Computed values

According to HSE06, monoclinic BeZn2CdSeTe3 in Cm has an average bond length from Zn to its 4 closest atoms of 2.620 Å and an average bond length from Cd to its 4 closest atoms of 2.740 Å.
At the r²SCAN level, a neutral Cu vacancy (VCu) in tetragonal RuCuAl3 in I4mm (25-atom cell) shows a N(E) within ~0.4 eV of EF of 0.227 states/eV per atom.
At the HSE06 level, orthorhombic CsNa2F3 in Immm shows a volume per atom of 18 Å^3/atom.
According to HSE06, tetragonal NbPt3Al2 in P4/mmm has a calculated bandgap energy of 0.0 eV.